Computed values

compound	symmetry	theory	average electron effective mass [m0]
C18H14OS2	P-1, no. 2	r2SCAN+rVV10	3.30
RaAu2O4	I41/a, no. 88	r2SCAN meta-GGA	8.20
Er2UO6	Immm, no. 71	r2SCAN meta-GGA	3.50
C6H6OS4	Cc	r2SCAN+rVV10	4.00